At the r2SCAN ΔSCF on r2SCAN+rVV10 geometries level, a surface Ru atom (bonded to 6 Al and 4 Ru, and to Ru of the adsorbate; 0.1 Å above the adsorbate-free surface's top heavy atom; Ru-Al 2.53 to 2.63 Å, Ru-Ru 2.98 to 3.10 Å, Ru-adsorbate Ru 3.02 Å) beside intact adsorbed (benzene)(1,3-cyclohexadiene)ruthenium on pristine RuAl (110) facet (areal coverage of 1.00 per square nanometer) (remark: its lab check passed, but had no case like this; partly dissociated, with a bond stretched by over 18%; at best metastable, as a reacted form is lower) shows a Ru 3d5/2 BE shift from the substrate signal of 0.00 eV, a Ru 3d5/2 CLS in the initial-state approximation, relative to the substrate peak of 0.11 eV and a final-state relaxation term in BE(Ru 3d5/2) − BE(substrate Ru 3d5/2) of -0.11 eV. According to r2SCAN ΔSCF on r2SCAN+rVV10 geometries, a Ru atom (in O2Ru; bonded to 2 O, and to 2 Ti of the surface) of reacted RuO4 (split into ORu (on Ti) and 3 × O (on Ti)) on uncovered (0001) face of titanium (areal coverage of 0.84 per square nanometer) (remark: not checked against measurements; other products may be lower; less sure for a transition metal in a compound) has a XPS chemical shift of Ru 3d5/2 vs. Ru bonded to 4 O in RuO4(g) (adsorbate-free surface work function added) of -12.06 eV, a ruthenium 3d5/2 chemical shift (initial-state part, relative to ruthenium bonded to 4 O in RuO4 vapour, after adding the work function of the surface without adsorbates) of -7.88 eV and a final-state (FS) term of the Ru 3d5/2 CLS (ref. Ru bound to 4 O in RuO4 gas, adsorbate-free surface WF added) of -4.18 eV.